When Si: the Si(001) surface with 2 F added, structure 4ecd0e is calculated with PBEsol, the E − E_start is -0.18 eV.